Computed values

| crystal | space group | theory | remark | enthalpy of formation [eV/atom] | experimental value |
|---|---|---|---|---|---|
| hexagonal Ni3Sc2Si | P6_3/mmc, no. 194 | HSE06 | doubtful: it includes the strain energy of another functional's geometry | -0.73 | - |
| cubic BiAg6PSe8 | F-43m, no. 216 | PET-OMAD-S (machine-learned potential) | - | 0.00 | - |
| tetragonal Mn3GeC | I4/mcm, no. 140 | HSE06 | doubtful | 0.03 | - |
| chalcopyrite cadmium silicon arsenide | - | SevenNet-l3i5 (machine-learned potential) | - | -0.14 | formation enthalpy = -74.5 kJ/mol |